{"compound": "Si(100)-(2×1), with one OH and one H on each dimer, and every OH on the same side of the row", "system": "C atom (in a molecule with no bond to the surface; bonded to H and 2 N; C-N 1.32 to 1.34 Å) of intact adsorbed 1,2,4-triazole, coverage 0.85 per nm²", "method": "HSE06 ΔSCF on r²SCAN+rVV10 geometries", "remark": "the surface is metastable, as it has a lower form", "C 1s binding energy (referenced to the vacuum level of the adsorbate-free surface, calibrated to one measured line) [eV]": 291.55}
{"compound": "monoclinic HfO2", "space_group": "P21/c", "system": "N on O's site next to Zr on Hf's site, charge 0, spin 1/2, on the O site with 3 Hf at a mean 2.08 Å, about C1 symmetry, nucleus: Zr with 6 O at 2.04 to 2.25 Å and 1 N at 2.19 Å, part of the defect, 2.19 Å from the atom with the most spin", "method": "PBEsol on HSE06 geometries", "remark": "this charge is never the stable one", "C_Q(⁹¹Zr) [MHz]": -29.8, "spin density integrated over the atom's Voronoi cell [electrons]": -0.006}
{"compound": "gas-phase oxidative-addition pathway from RuH2(PF3)3 + SiH2Cl2 to RuH2(SiH2Cl)Cl(PF3)3", "method": "PBE0-D3(BJ)//ωB97X-D3(BJ)", "remark": "the same calculation in ωB97M-V missed its lab check on activation energies", "ΔH‡(298 K) relative to separated reactants on the singlet surface [kJ mol⁻¹]": -34.0}
{"compound": "Pd located at the Σ7 (321)[-111] symmetrical tilt grain boundary in body-centred cubic Mo", "system": "Mo substitutional site, 2.0 Å off the boundary plane, 1 solute/0.93 nm²", "method": "DFT-r2SCAN", "remark": "this method missed its lab check", "solute binding energy relative to a substitutional site in bulk Mo, negative if bound [eV]": -0.68}
{"compound": "gallium arsenide", "system": "Si-vacancy pair (Si(As)–V(As)), lowest formation energy configuration for each q", "method": "DFT-r2SCAN", "relaxation volume ΔV_rel of the 0 charge state [Å^3]": -9.8, "lowest (most negative or least positive) strain derivative of the formation energy among defect orientations, (001) biaxial tension, q = 0 [meV/%]": 20, "upper bound over defect orientations of the formation energy change per unit tensile biaxial strain in the (001) plane, defect charge 0 [meV/%]": 92, "minimum ∂E_form/∂ε over orientations, uniaxial tension along [110] with lateral relaxation, charge state 0 [meV/%]": -7, "rate of change of the formation energy with uniaxial-stress tensile strain along [110], q = 0, highest value over orientations [meV/%]": 98}
{"compound": "amorphous oxide with a metal composition of In:Ga:Zn = 2:1:3", "system": "Zn atom (bonded to 5 O; to 4 O without the defect; 3.46 Å from the defect) at interstitial H (charge +1; as a hydroxyl; nearest metals Zn at 2.3 Å, Zn at 2.5 Å, Zn at 2.5 Å, Zn at 2.6 Å and Ga at 2.8 Å)", "method": "DFT-r2SCAN", "remark": "not checked against measurements; a learned potential made the glass; without the cell's charged background, about 0.2 eV higher per unit of positive charge; with the core hole its sign may differ", "initial-state contribution to the Zn 1s binding energy shift from the average over Zn atoms in the defect-free film [eV]": -0.12, "Zn 1s binding energy shift in the initial-state approximation, relative to the same atom without the defect [eV]": 0.08}
{"compound": "a single Zn adatom at a close-packed step of Au(100)", "method": "transition-state theory on PBEsol with r²SCAN+rVV10's prefactor", "remark": "the same calculation in r2SCAN+rVV10 missed its lab check on barriers", "step-edge diffusion hop rate per path along the lower side of the step at 25 °C [s⁻¹]": 2600, "step-edge diffusion hop rate per path along the lower side of the step at 100 °C [s⁻¹]": 190000, "step-edge diffusion hop rate per path along the lower side of the step at 250 °C [s⁻¹]": 2.5e+07, "step-edge diffusion hop rate per path along the lower side of the step at 400 °C [s⁻¹]": 3.7e+08}
{"compound": "amorphous In-Zn mixed oxide with a molar In-to-Zn ratio of 1:2", "system": "O atom (bonded to 2 In and 1 Zn; to 3 In and 1 Zn without the defect; 2.91 Å from the defect) at interstitial H (charge +1; as a hydroxyl; nearest metals Zn at 2.5 Å, Zn at 2.5 Å, Zn at 2.7 Å, Zn at 2.7 Å and In at 2.8 Å)", "method": "DFT-r2SCAN", "remark": "such values missed their lab check; a learned potential made the glass", "¹⁷O quadrupole coupling constant (C_Q) [MHz]": -2.06, "asymmetry parameter η of the electric field gradient tensor": 0.57}